Computed values

crystal  system  theory  remark  ΔE_rxn (separated reactants → adsorbed products) [eV]
amorphous HfO2 with 6.7 OH/nm²  reaction HfCl4 → HfCl3* + Cl* at a full inhibitor layer of dichlorodimethylsilane (bound by SiMe2Cl2 + H* → SiC2H6Cl* + HCl; 3.3 per nm²), slab cell with a surface area of 1.19 nm²  r2SCAN+rVV10  not checked against measurements; one patch of a glass that a learned potential made  0.58